crystal  case  theory  length of the shortest H–Al bond at the defect center in a supercell of 64 lattice sites with single-k-point sampling [angstrom]
zinc-blende AlAs  $\mathrm{H_{i}}$–$\mathrm{V_{As}}$ pair, Cs-symmetric defect, net charge -1  RPBE at r²SCAN's lattice  1.643